an O vacancy near the interface of Al2O3 on In-terminated InP(001), 0.1 Å into the amorphous Al2O3 from interface 1, the upper cation-terminated (001) face of InP against Al2O3 by HISS (remark: one site in one model; a metastable level in HSE06; includes a wider rearrangement of the stack; a lower structure may be missing; the same calculation in HSE06 missed its lab check) => ε(+2/+1) − E_VBM, InP 0.77 eV